First-principles data

[DFT (r2SCAN)] PbFCl-type LaOCl, at T = 600 K: a-axis lattice thermal conductivity = 3.4 W m-1 K-1, κL,b = 3.4 W m-1 K-1, c-axis lattice thermal conductivity = 1.1 W m-1 K-1